Simulation summary

We ran r2SCAN on aluminum contact on germanium, Al(001)/Ge(001), with boron replacing germanium at the interface (1.55×10¹⁴ cm⁻²) (remark: the Fermi level reaches a band edge; an idealized interface; this method failed its lab check) and found that its shift of the electron barrier (doped less clean) is 0.20 eV.